DFT results

Task: estimate the DFT (r2SCAN) result for Ni12Cu2Al13Ge2 [P-3m1].
Answer: E_form -0.55 eV per atom